DFT results

* RbMgBO3 in P213, cubic, neutral point defect V_Rb, 24-atom host supercell: DFT (r2SCAN) total spin magnetic moment of the cell 1 μ_B, maximum site-projected spin moment 0.105 μ_B